First-principles data

According to HSE06 ΔSCF on r2SCAN geometries, an O atom (neighbours Zn at 1.95 Å (which has 5 O), Zn at 1.97 Å (4 O), In at 2.11 Å (6 O), Zn at 2.30 Å (4 O); 2.5 Å from the defect) at interstitial H (charge -1; as H on metal; nearest metals Zn at 1.7 Å, In at 1.9 Å, Zn at 3.0 Å, Ga at 3.3 Å and Ga at 3.5 Å) in amorphous InGaZnO4 of low density (5.53 g/cm³) (remark: not checked against measurements; a learned potential made the glass; usually not the lowest form at this charge; without the cell's charged background, about 0.2 eV higher per unit of positive charge) has a XPS chemical shift ΔEb of the O 1s level relative to its mean in the defect-free film of -0.66 eV.